cubic Cs3Sb | r²SCAN+rVV10 | formation enthalpy -0.57 eV atom⁻¹
MgPo (F-43m, no. 216) | hybrid DFT (HSE06) | calculated energy band gap 1.88 eV
LaF3 (P6_3/mmc, no. 194) | DFT (r2SCAN) | high-frequency dielectric constant 2.76 | lowest optical phonon frequency 68 cm^-1 | highest phonon frequency 462 cm^-1
Ba2HgBi (Fm-3m) | r²SCAN+rVV10 | calculated energy band gap 0.00 eV